Simulation summary

SevenNet-l3i5 (machine-learned potential) run on AuCa3N in Pm-3m finished: bulk modulus B_0 = 53 GPa
PBE run on RbNaH2O2 in Pm finished: bulk modulus B_0 = 13 GPa
MACE-MPA-0 (machine-learned potential) run on AlLuNb2O8 in Cm finished: bulk modulus B_0 = 146 GPa
PET-OMat-S (machine-learned potential) run on CoIr3Si4 in Pm finished: bulk modulus B_0 = 206 GPa
GFN1-xTB (tight binding) run on Pb3CdTe4 in Imma finished: bulk modulus B_0 = 78 GPa
PBE+D3(BJ) run on CuO2Sn in P4mm finished: bulk modulus B_0 = 38 GPa
SevenNet-l3i5 (machine-learned potential) run on GaSc6Te2 in P-62m finished: bulk modulus B_0 = 72 GPa
r2SCAN run on fcc Ca in Fm-3m finished: bulk modulus B_0 = 18 GPa [experiment: bulk modulus = 17.2 GPa (fcc, 298 K, annealed)]
SevenNet-0 (machine-learned potential) run on Pb2Se3Sn in P-3m1 finished: bulk modulus B_0 = 42 GPa
revPBE run on CdMgO3Zn in P3m1 finished: bulk modulus B_0 = 110 GPa
PET-OMat-S (machine-learned potential) run on Cd2Mn2N in Cmmm (remark: doubtful) finished: bulk modulus B_0 = 62 GPa
PBE run on wurtzite CdS finished: bulk modulus B_0 = 53 GPa [experiment: bulk modulus = 62.6 GPa (wurtzite)]
rev-vdW-DF2 run on SiZr2 in R-3m finished: bulk modulus B_0 = 99 GPa
WC run on Ca3OPb in Pm-3m, using the Ba3PbO cell parameters finished: bulk modulus B_0 = 6 GPa
PBEsol run on Hf2N2O in I4/mmm finished: bulk modulus B_0 = 170 GPa
PET-OMat-S (machine-learned potential) run on TaSi2C3 in P3m1 finished: bulk modulus B_0 = 198 GPa
PET-OMat-S (machine-learned potential) run on N3NbTa2 in P-62c finished: bulk modulus B_0 = 303 GPa
LDA run on O4SbSc in I4_1/amd finished: bulk modulus B_0 = 161 GPa
SevenNet-0 (machine-learned potential) run on MgO6Zn5 in R3 finished: bulk modulus B_0 = 131 GPa
PET-OMat-S (machine-learned potential) run on CoF4Mn in Cmmm finished: bulk modulus B_0 = 91 GPa
PET-MAD-S 1.6 (machine-learned potential) run on ordered Mg0.2Hg0.2Zn0.6S in R3m finished: bulk modulus B_0 = 66 GPa
MACE-MPA-0 (machine-learned potential) run on Mg3P4Y2 in P-43m finished: bulk modulus B_0 = 60 GPa
PBEsol run on MgPbS2 in P4/mmm finished: bulk modulus B_0 = 65 GPa
PET-OMAD-S (machine-learned potential) run on ordered TiGeSe0.5S0.5 in P4mm finished: bulk modulus B_0 = 117 GPa